[transition-state theory on rev-vdW-DF2//r2SCAN+rVV10] bare Ru(0001) surface, reaction CH3S* + H2O → MeSH + OH* at a full inhibitor layer of methanethiol (bound by MeSH → CH3S* + ½ H2; 6.3 per nm²), 1.57 nm² cell, gas at 10 Pa (remark: r2SCAN+rVV10 missed its lab check on layers' densities and losses; a higher saddle may lie on the way; the loss may only thin the layer): log10(r_net / s⁻¹) per site at 150 °C, competing reactions neglected = -13.1, log10(r_net / s⁻¹) per site at 250 °C, competing reactions neglected = -9.5, log10(r_net / s⁻¹) per site at 350 °C, competing reactions neglected = -7.1, log10(r_net / s⁻¹) per site at 450 °C, competing reactions neglected = -5.4
[transition-state theory on r2SCAN+rVV10] bare Cu(111), reaction Ru(EtCp)2 → Ru(EtCp)* + EtCp* (Ru(EtCp)2 = bis(ethylcyclopentadienyl)ruthenium) at a full inhibitor layer of octylphosphonic acid (bound by OctPO3H2 → PC8H18O3* + ½ H2; 5.4 per nm²), less one molecule per cell,, 1.48 nm² cell, gas at 10 Pa (remark: not checked against measurements; a surface atom is drawn up, over an unknown barrier; an inhibitor lifts off the surface, over an unknown barrier; from a constrained structure, not a true saddle; includes a rearrangement of the surface; the final products' energy is unknown; the inhibitors move aside, over an unknown barrier; the reference layer relaxed to a lower form; with estimated vibrations): log10(r_net / s⁻¹) per site at 150 °C, competing reactions neglected = -56.0, log10(r_net / s⁻¹) per site at 250 °C, competing reactions neglected = -45.4, log10(r_net / s⁻¹) per site at 350 °C, competing reactions neglected = -38.2
[transition-state theory on rev-vdW-DF2//r2SCAN+rVV10] bare TiN(100), reaction Mo(CO)6 → Mo(CO)5* + CO* at a full inhibitor layer of hexafluoroacetylacetone (enol) (bound by Hhfac → C5HO2F6* + ½ H2; 2.8 per nm²), less one molecule per cell,, 1.78 nm² cell, gas at 10 Pa (remark: not checked against measurements; its electronic state is in doubt; with estimated vibrations): Arrhenius activation energy E_a with the adsorbed state as initial state, T = 250 °C = 1.58 eV, log10 k_fwd (k_fwd in s⁻¹, adsorbed reactant) at 250 °C = -2.1, log10(k_−1/s⁻¹) for the reverse step at 250 °C = 6.0, log10 of the gross forward rate per site in s⁻¹ at 250 °C, not corrected for the reverse reaction = -15.7
[transition-state theory on r2SCAN+rVV10] bare a-HfO₂, tricarbonyl(trimethylenemethane)ruthenium adsorbed on a full inhibitor layer of (dimethylamino)trimethylsilane (bound by SiMe3(NMe2) → SiC3H9* + C2H6N*; 0.8 per nm²), 1.19 nm² cell, gas at 10 Pa (remark: not checked against measurements; one patch of a glass that a learned potential made; with estimated vibrations): log10 θ_eq of the intact molecule at 250 °C, neglecting reactions = -4.2
[r2SCAN+rVV10] bare W(110) surface, reaction [C2H5O]* + MoO2Cl2 → Cl* + [C2H5O]MoO2Cl* at a full inhibitor layer of ethanol (bound by EtOH → C2H5O* + ½ H2; 6.7 per nm²), less one molecule per cell,, 1.48 nm² cell (remark: not checked against measurements; the reference layer relaxed to a lower form; the top may be a constrained point on the way into the layer): apparent barrier (transition state vs. separated reactants) = -0.73 eV
[HSE06-D3(BJ)//r2SCAN+rVV10] amorphous SiO2 with 4.1 OH per nm², reaction O-H* + TiI4 → O-TiI3* + HI at a full inhibitor layer of (dimethylamino)trimethylsilane (bound by SiMe3(NMe2) + H* → SiC3H9* + C2H7N; 2.8 per nm²), less one molecule per cell,, 1.45 nm² cell (remark: not checked against measurements; one patch of a glass that a learned potential made; the slab has a lower form): apparent barrier (transition state vs. separated reactants) = 0.07 eV, activation energy from the adsorbed state = 0.89 eV, shift of the transition-state energy by the inhibitor, inhibited less uninhibited surface, each at its best site = 0.70 eV, reaction energy before product desorption, relative to the separated reactants = -0.31 eV, ΔE_r for non-interacting reactants going to non-interacting products = -0.04 eV
[ωB97M-V//r2SCAN+rVV10] a-Al₂O₃ slab with 7.2 surface OH per nm², reaction [C6H5N]H* + InMe3 → [C6H5N]InMe2* + CH4 (InMe3 = trimethylindium) at a full inhibitor layer of aniline (bound by aniline + OH* → C6H6N* + H2O; 4.5 per nm²), less one molecule per cell,, 1.11 nm² cell (remark: not checked against measurements; one patch of a glass that a learned potential made; the slab has a lower form): apparent barrier (transition state vs. separated reactants) = 0.45 eV, activation energy from the adsorbed state = 1.70 eV, reaction energy before product desorption, relative to the separated reactants = -1.00 eV, ΔE_r for non-interacting reactants going to non-interacting products = -1.08 eV
[transition-state theory on r2SCAN+rVV10] bare (001) surface of tetragonal β-Mo₂N-type W₂N, bis(ethylcyclopentadienyl)ruthenium adsorbed, 1.46 nm² cell, gas at 10 Pa (remark: not checked against measurements; crowded by its periodic images; the adsorbed molecule has a nearly broken bond; the slab has a lower form): log10 θ_eq of the intact molecule at 250 °C, neglecting reactions = 0.0
[rev-vdW-DF2//r2SCAN+rVV10] β-Si₃N₄(0001) (surface coverage per nm²: 6.0 Cl, 6.0 NH), reaction N-H* + RuO4 → N-RuO3(OH)*, 1.50 nm² cell (remark: not checked against measurements): reaction energy before product desorption, relative to the separated reactants = 2.71 eV
[HSE06-D3(BJ)//r2SCAN+rVV10] native oxide of molybdenum, modeled as amorphous MoO₃ with 4.1 OH per nm², reaction [C5H5N]* + Ru(tmm)(CO)3 → [C5H5N]Ru(tmm)(CO)2* + CO (Ru(tmm)(CO)3 = tricarbonyl(trimethylenemethane)ruthenium) at a full inhibitor layer of pyridine (bound by pyridine → C5H4N* + H*; 2.0 per nm²), 1.46 nm² cell (remark: not checked against measurements; one patch of a glass that a learned potential made): ΔE_r for non-interacting reactants going to non-interacting products = 1.30 eV
[transition-state theory on optB88-vdW//r2SCAN+rVV10] NH₂- and H-passivated Si(100)-(2×1) with one of each on every dimer and the NH₂ groups lined up on a single side of the row, reaction Ru(tmm)(CO)3 → Ru(tmm)(CO)2* + CO (Ru(tmm)(CO)3 = tricarbonyl(trimethylenemethane)ruthenium) at a full inhibitor layer of butanethiol (bound by BuSH + NH2* → C4H9S* + NH3; 3.4 per nm²), 1.18 nm² cell, gas at 10 Pa (remark: not checked against measurements; a higher saddle may lie on the way; with estimated vibrations): log10 k_fwd (k_fwd in s⁻¹, adsorbed reactant) at 250 °C = -7.6
[rev-vdW-DF2//r2SCAN+rVV10] Ge(100)-2×1:H, with a single H on every dimer atom, reaction MoCl5 → MoCl4* + Cl*, 1.28 nm² cell (remark: r2SCAN+rVV10 missed its lab check on barriers; a lower path may exist; an electron probably moves on adsorption): activation energy from the adsorbed state = 1.06 eV